Crystal  Symmetry  Theory  Remark  Result
tetragonal BaAl2ZrO6  I-42m, no. 121  revPBE  doubtful: it includes the strain energy of another functional's geometry  formation energy per atom -2.75 eV atom⁻¹
Chevrel-phase LiMo6Se8  R-3, no. 148  vdW-DF-cx  -  electronic DOS in a window of about ±0.4 eV centered on the Fermi energy 0.530 states/eV per atom
PdNi  R-3m  WC  -  net magnetic moment μ 0.51 μ_B/atom
CuPt-type In0.5Ga0.5P  -  revPBE  doubtful: it includes the strain energy of another functional's geometry  formation energy per atom -0.28 eV atom⁻¹